Computed values

DFT (PBEsol) run on Ti3Mo3Au2 (space group R32) (remark: without LO-TO splitting) finished: highest zone-center phonon = 293 cm-1
hybrid DFT (HSE06) run on tetragonal Fr2KInH2F4 (space group I4/mmm, No. 139) finished: formation energy = -2.0 eV/atom